{"compound": "Mg2Cd3Se2Te3", "space_group": "Cm, #8", "method": "PBEsol", "remark": "doubtful", "hole effective mass (harmonic mean over directions) [m_e]": 0.506}
{"compound": "Mg5Sc4", "space_group": "I4/mmm, #139", "system": "In_Mg center (next to 8 Mg and 4 Sc), with 5% indium", "method": "r2SCAN", "electronic density of states near the Fermi level (within about 0.4 eV) [states/eV per atom]": 0.905}
{"compound": "CaAl2Se4", "space_group": "I422", "method": "GW (G0W0 from r²SCAN)", "theoretical Eg (direct) [eV]": 4.408}
{"compound": "Ag2SeO4", "space_group": "Fddd, #70", "system": "(001) slab, film 15.7 angstroms in thickness", "method": "HSE06", "ionization energy [eV]": 7.37}